DFT-PBE predicts that NbTa3As3P [C2, #5] has a volume per atom of 17 Å^3/atom.
vdW-DF-cx gives CrGeTe2 [Pnnm, #58] a density of states N(E) averaged over approximately EF ± 0.2 eV of 0.266 states/eV per atom, a near-EF spin polarization of 97.66 % and a highest spin magnetic moment among all atomic sites of 3.781 Bohr magnetons.
DFT-PBEsol predicts that the (11-20) surface of ScAl2P3 [P-6m2] (5.4 Å film) has a theoretical band-gap energy of 0.0 eV.
PBE+D3(BJ) gives an isolated sheet of TiSSe [P63mc, #186] (1 monolayer) a formation enthalpy of -1.0 eV/atom.
DFT-PBEsol gives the (100) surface plane of Cs2S3 [Cmc21, #36] (film 7.6 angstroms in thickness) a VBM depth below vacuum of 4.3 eV.
DFT-PBE gives TiMoNH [R3m] a formation enthalpy of -0.7 eV/atom.
DFT-PBEsol gives the (001) surface plane of MgO [Fm-3m, #225] (film 8.3 angstroms in thickness) a CBM depth below vacuum of 1.3 eV. When MgO (Fm-3m) is measured, the electron affinity is 0.85 eV.
DFT-r2SCAN gives the (101) surface plane of CuO [P42/mmc, #131] (film 7.6 angstroms in thickness) a density of states N(E) averaged over approximately EF ± 0.2 eV of 0.688 states/eV per atom.
DFT-PBE gives WMo [Cmmm] a formation enthalpy of 0.0 eV/atom.
DFT-PBE gives neutral antisite aluminum on the indium sublattice (6-fold site) in AlGaIn2O6 [Cm, #8] (30-atom supercell) an average outward movement of the atoms coordinating the defect site of -0.145 Å and a maximum displacement of a host atom from its unrelaxed position of 0.264 Å.
HSE06@PBE gives the (110) surface of orthorhombic tridymite (SiO2) [C2221] (4.4 Å film) a theoretical band-gap energy of 7.2 eV. In experiments on bulk SiO2 (phase not stated), the band gap is 9.0 eV (indirect).
DFT-PBEsol predicts that zinc-blende BP (remark: doubtful) has a mean electronic dielectric constant ε∞ of 9.336 and a static refractive index n(0) averaged over directions of 3.055. In experiments on it, the electronic permittivity is 8.2 (zinc-blende) and the refractive index is 3.3 (at 496 nm, 298 K, Brewster angle).
PBE+D3(BJ) gives a sheet of As2Se3 [P21/c] (2 layers) a harmonic mean of the directional hole effective masses of 0.379 m_0.
vdW-DF-cx gives Al4GaPSb4 [R3m, #160] a theoretical maximum gap around the Fermi energy of 0.211 eV and a theoretical energy gap between occupied and unoccupied states of 0.211 eV.
SevenNet-l3i5 (machine-learned potential) predicts that a neutral Si-on-Zn antisite in chalcopyrite ZnSiP2 [I-42d] (32-atom cell, from the pure elements) has a defect formation enthalpy ΔHf of 1.3 eV.
DFT-PBEsol predicts that a silver atom occupying a strontium lattice site in Pb3SrS2Se2 [R-3m, #166] (site fraction 1/4) has a substitution energy E_sub of 4.6 eV.
DFT-PBEsol gives the (10-10) surface plane of CdI2-type PdTe2 (film 14.1 angstroms in thickness) (remark: doubtful: it includes the strain energy of another functional's geometry) a specific surface energy of 0.6 J/m².
revPBE predicts that a copper atom occupying a germanium lattice site (site 1 of 2) in Ge2BiSbTe5 [R3m, #160] (25% Cu-doped) has a theoretical energy gap between occupied and unoccupied states of 0.000 eV.
optB88-vdW gives an isolated sheet of GeIn2Te4 [R-3m, #166] (number of layers: 2) a density of states N(E) averaged over approximately EF ± 0.2 eV of 0.241 states/eV per atom.
PET-OMat-S (machine-learned potential) predicts that the (11-20) surface plane of NbZrN2 [P-6m2, #187] (film 7.7 angstroms in thickness) has a specific surface energy of 2.1 J/m².
DFT-PBEsol gives the (001) surface plane of α-ZnP2 (film 13.8 angstroms in thickness) a mean NN distance of 2.223 Å, a slab thickness d between the centres of the outermost atoms of 11.98 Å and a shortest interatomic distance of 2.171 Å.
DFT-PBE gives a sheet of ZrTi3Te4P2 a density of states N(E) averaged over approximately EF ± 0.4 eV of 0.460 states/eV per atom.
DFT-PBEsol gives a carbon atom occupying a nitrogen lattice site in Ga4NPAs2 [I-4, #82] (site fraction 1/4) a theoretical maximum gap around the Fermi energy of 0.446 eV and a theoretical energy gap between occupied and unoccupied states of 0.000 eV.
SevenNet-0+D3(BJ) (machine-learned potential) gives a zinc atom occupying a cadmium lattice site in CdCl2 [C2/m, #12] (site fraction 1/12) a substitution energy E_sub of 0.1 eV.